Calculated properties

(11-20) GaInNSb surface (R3m), 5.8-Å-thick slab; DFT-PBEsol; surface energy σ: 0.5 J m-2
MnCoP2 (Pmn2_1); PET-OMat-S (machine-learned potential); incompressibility: 172 GPa
MgIn2Se4 (R-3m), sheet, 2 layers; vdW-DF-cx; electron affinity: 4.8 eV
(010) SnGe2N4 surface (P2_1/m), 6.4-Å-thick slab; PBE0@PBE; calculated E_gap: 2.2 eV